Calculated properties

Formula; Case; Method; Remark; Mean ICOHP of the intact back bonds to Si before the modification (surface Si bonded to 1 F of the added atoms) [eV]; Mean ICOHP of the intact back bonds to Si after the modification (surface Si bonded to 1 F of the added atoms) [eV]
Si(100) slab with HF uptake of 3.4 molecules per square nanometre, built from the bare p(2×2) surface with buckled dimers; 1.18 nm² surface cell; r2SCAN+rVV10; from a provisional projection; -5.43; -5.48